* BAs (boron monoarsenide) [F-43m], Cd_B substitutional defect at a 30° Shockley partial with As core, Burgers vector 1/6⟨112⟩, line along ⟨110⟩, glide plane (111), core structure: glide set, with its core atoms paired along the line, one defect per 13.5 Å of line: DFT (r2SCAN) distance between cadmium and its closest atom in the bulk, charge -1 2.39 angstrom, q_Löwdin(Cd), bulk, defect charge -1 1.34 e